r2SCAN run on tetragonal distrontium ruthenate [No. 142] finished: elastic constant C11 = 222 GPa, elastic constant C12 = 107 GPa, elastic constant C13 = 109 GPa, elastic constant C33 = 212 GPa, elastic constant C44 = 56.2 GPa, elastic constant C66 = 115 GPa
r2SCAN run on rhombohedral MnRh₄Ge₂ [No. 166] finished: elastic constant C11 = 316 GPa, elastic constant C12 = 149 GPa, elastic constant C13 = 143 GPa, elastic constant C33 = 292 GPa, elastic constant C44 = 80.1 GPa, elastic constant C14 = 8.4 GPa
r2SCAN run on cubic Mg₃Cu₂Al [No. 227] finished: elastic constant C11 = 155 GPa, elastic constant C12 = 32.1 GPa, elastic constant C44 = 43.3 GPa
r2SCAN run on orthorhombic Sr₆CuZn₅ [No. 65] finished: elastic constant C11 = 52.9 GPa, elastic constant C12 = 14.5 GPa, elastic constant C13 = 19.3 GPa, elastic constant C22 = 53.9 GPa, elastic constant C23 = 18.9 GPa, elastic constant C33 = 47.0 GPa
r2SCAN run on tetragonal CuInAl [No. 129] finished: elastic constant C11 = 153 GPa, elastic constant C12 = 47.2 GPa, elastic constant C13 = 59.8 GPa, elastic constant C33 = 142 GPa, elastic constant C44 = 51.8 GPa, elastic constant C66 = 42.8 GPa
r2SCAN run on orthorhombic Ba₂MgAl [No. 63] finished: elastic constant C11 = 50.5 GPa, elastic constant C12 = 10.7 GPa, elastic constant C13 = 7.9 GPa, elastic constant C22 = 45.2 GPa, elastic constant C23 = 14.0 GPa, elastic constant C33 = 40.3 GPa
r2SCAN+rVV10 run on triclinic C₄H₈Cl₃MoO₂ [No. 2] finished: elastic constant C45 = -0.7 GPa, elastic constant C46 = 1.0 GPa, elastic constant C56 = 1.2 GPa
r2SCAN run on tetragonal Ag₅ZnIn [No. 123] finished: elastic constant C11 = 104 GPa, elastic constant C12 = 72.8 GPa, elastic constant C13 = 80.3 GPa, elastic constant C33 = 107 GPa, elastic constant C44 = 30.9 GPa, elastic constant C66 = 10.0 GPa